First-principles data

With r2SCAN+rVV10, we obtain for Ca2 Sb1 (I4/mmm, No. 139) a formation enthalpy of -1.07 eV per atom. Calculations on Cs1 I2 Tl1 (P4/mmm, No. 123) with r2SCAN+rVV10 yield a formation enthalpy of -1.24 eV per atom. With r2SCAN+rVV10, we obtain for Cs2 Pd3 Te4 (Fmmm, No. 69) a formation enthalpy of -0.75 eV per atom. With r2SCAN, we obtain for Ir3 Pt1 Sr2 (R$\bar{3}$m, No. 166) a formation enthalpy of -0.49 eV per atom. Calculations on LuMn2Si2 (I4/mmm) with r2SCAN yield a formation enthalpy of -0.61 eV per atom. Calculations on B3 K6 N9 O6 (R32, No. 155) with r2SCAN yield a formation enthalpy of -1.25 eV per atom. With r2SCAN+rVV10, we obtain for Sb2 Te1 (P$\bar{3}$m1, No. 164) a formation enthalpy of 0.03 eV per atom. With r2SCAN+rVV10, we obtain for Bi1 Hg1 Rb1 (P6$_3$/mmc, No. 194) a formation enthalpy of -0.38 eV per atom.